Calculated properties

formula	symmetry	functional	energy above hull [meV/atom]	cohesive energy [eV/atom]	density [g/cm³]	formation energy with spin-orbit coupling [eV/atom]
triclinic BaSr3Bi4O12	P1	r2SCAN	6	4.52	7.51	-1.892